neodymium nickel arsenide Nd₂Ni₆As₅ in I4/mmm, no. 139; PBE; formation energy: -0.65 eV per atom
NbSi₇C₈ in R3m, no. 160; PBE; formation energy: -0.16 eV per atom
Cu5Sn3 in P-6m2; PW91 (remark: doubtful: it includes the strain energy of another functional's geometry); formation energy: 0.13 eV per atom
ordered Sc₀.₆Ga₀.₂Al₀.₂N in R3m, no. 160; PBE; formation energy: -1.32 eV per atom
CdMg3O4 in P4mm; PBE+D3 (remark: doubtful: it includes the strain energy of another functional's geometry); formation energy: -1.73 eV per atom
TiTaAg2 in P2/m; LDA; formation energy: 0.18 eV per atom
ordered PtPdSi₁.₅Ge₀.₅ in Pm, no. 6; MS2 (remark: doubtful: it includes the strain energy of another functional's geometry); formation energy: -0.50 eV per atom
Ti2NbN3 in Immm; SevenNet-l3i5 (machine-learned potential); formation energy: -1.50 eV per atom
Zr2NbC3 in Immm; PET-OMAD-S (machine-learned potential); formation energy: -0.88 eV per atom
ordered Cd₀.₅Zn₀.₅S₀.₂Te₀.₈ in Cm, no. 8; MACE-MPA-0 (machine-learned potential); formation energy: -0.49 eV per atom
Pt₂Cu₂Al intermetallic in I4/mmm, no. 139; SevenNet-l3i5 (machine-learned potential) (remark: doubtful: it relaxed to a cell whose proportions differ from the given one's by over 8%); formation energy: -0.59 eV per atom
ordered InGa₀.₅Al₀.₅O₃ in P-6m2, no. 187; PBEsol; formation energy: -2.06 eV per atom
ordered Ge₀.₅Sn₀.₅Se₀.₅Te₀.₅ in P-6m2, no. 187; PET-MAD-S 1.6 (machine-learned potential) (remark: doubtful: it includes the strain energy of another functional's geometry); formation energy: -0.15 eV per atom
copper tin oxide CuSnO₂ in P4mm, no. 99; LDA (remark: doubtful: it relaxed to a cell whose proportions differ from the given one's by over 8%); formation energy: -1.02 eV per atom
Sb2Te3 in R-3m; PBE+D3; formation energy: -0.14 eV per atom; vs experiment: formation enthalpy -56.5 kJ/mol (rhombohedral, 298 K)
Y₅Fe₂Co₃Ga intermetallic in Cmcm, no. 63; PBE; formation energy: -0.23 eV per atom
ordered Al₀.₈₇₅Ga₀.₁₂₅N in P3m1, no. 156; PET-OMAD-S (machine-learned potential); formation energy: -1.38 eV per atom
tantalum niobium oxide TaNbO₅ in I4mm, no. 107; LDA; formation energy: -2.95 eV per atom
AuGaTe2 in P-3m1; r2SCAN+rVV10; formation energy: -0.05 eV per atom
PdNiP in P-62m; PBE; formation energy: -0.45 eV per atom
ordered SnS₁.₂₅Se₀.₇₅ in Pm, no. 6, Pm ordering, 33% unlike pairs; revTPSS (remark: doubtful: it includes the strain energy of another functional's geometry); formation energy: -0.43 eV per atom
Ti₂MoRu intermetallic in P4/mmm, no. 123; PBE (remark: doubtful: it includes the strain energy of another functional's geometry); formation energy: -0.40 eV per atom
Hf2NbMoC4 in R3m; MS2 (remark: doubtful: it includes the strain energy of another functional's geometry); formation energy: -0.60 eV per atom
SnSi₅C₆ in P3m1, no. 156; PBEsol; formation energy: -0.01 eV per atom
lanthanum yttrium titanium selenide LaYTi₂Se₆ in Fm-3m, no. 225; r2SCAN (remark: doubtful: it includes the strain energy of another functional's geometry); formation energy: -1.35 eV per atom
Cu₂ZnSnS₃Se in C2, no. 5; SevenNet-l3i5+D3(BJ) (machine-learned potential); formation energy: -0.48 eV per atom
TlAlBi₂ intermetallic in P4/mmm, no. 123; PBEsol (remark: doubtful: it includes the strain energy of another functional's geometry); formation energy: 0.18 eV per atom
lithium calcium manganese nitride Li₃CaMnN₃ in R-3, no. 148; r2SCAN (remark: doubtful: it includes the strain energy of another functional's geometry); formation energy: -0.85 eV per atom
Nb₂Si₃C₃Sn₂ in P3m1, no. 156; r2SCAN (remark: doubtful: it includes the strain energy of another functional's geometry); formation energy: 0.35 eV per atom
VCo2NiSi2 in Pmc21; revPBE (remark: doubtful: it includes the strain energy of another functional's geometry); formation energy: -0.42 eV per atom
lead tin titanium oxide Pb₃SnTi₂O₉ in P4/mmm, no. 123; MACE-MPA-0+D3(BJ) (machine-learned potential); formation energy: -2.20 eV per atom
Ga3PNSb in P3m1; PBEsol; formation energy: -0.02 eV per atom